Computed values

Q: What does r2SCAN give for Si: the Si(001) surface with 1 N and 3 O added, structure 7838c1?
A: The ΔE vs. initial structure is -0.71 eV.